ordered Ga0.5Al0.5N (P3m1, #156), -3% biaxial strain in the (0001) plane, other dimensions held | revPBE+D3 | computed bandgap 3.0 eV
ordered Hf0.25Zr0.75O2 (Pmmm, #47) | PBE0 | computed bandgap 5.8 eV
K2Se3 (Cmc21) | GW (G0W0@PBE) | computed bandgap 1.5 eV
ordered RbO3I0.5Br0.5 (R3m, #160) | HSE06@PBE | computed bandgap 4.6 eV
TlAlCl4 (I4/mcm) | DFT-PBE | computed bandgap 3.6 eV
SnSe, sheet, +0.75% biaxial strain in its plane | DFT (LDA) | computed bandgap 0.9 eV
Mg2AuCd (Fm-3m, #225) | DFT-PBE | computed bandgap 0.0 eV
ordered W0.25Mo0.75STe (Pm, #6), +3% biaxial strain in the (001) plane | GW (G0W0@PBEsol) | computed bandgap 0.7 eV
Mg2Pt2TlHgSi2 (P3m1, #156), +2.4% biaxial strain in the (0001) plane | DFT-PBE | computed bandgap 0.0 eV
Hf3ZrO8 (Pmm2), -1.5% biaxial strain in the (010) plane | DFT (LDA) | computed bandgap 4.2 eV
ilmenite-type lithium metatantalate | HSE06@PBE | computed bandgap 6.2 eV; vs measured: LiTaO3 (R3c): band gap = 4.8 eV
TiIrSi2 (P21/m, #11), +2% biaxial strain in the (001) plane, other dimensions held | DFT-PBEsol | computed bandgap 0.0 eV
CuAlTi2O6 (R3) | DFT (r2SCAN) | computed bandgap 1.1 eV
ScGaO3 (R-3), on the lattice of InGaO3 | DFT-PBEsol | computed bandgap 3.8 eV
α-cristobalite SiO2 (P41212) | GW (G0W0@PBEsol) | computed bandgap 8.8 eV; vs measured: SiO2 (quartz, P3121): band gap = 9.0 eV (approximate)
CdSn3O4, freestanding sheet, on the lattice of MgSn3O4 | HSE06@PBE | computed bandgap 2.1 eV